Calculated properties

At the r2SCAN level, brittle cleavage along a (111) sheet of Ni solutes occupying Al lattice sites in Al (Fm-3m, #225) (3.63 Ni atoms/nm² (1 per 4 primitive surface cells), charge-neutral supercell, cleaved between atomic layers 2.30 Å apart) shows a traction at a rigid opening displacement of 2.2 Å of 2.60 GPa.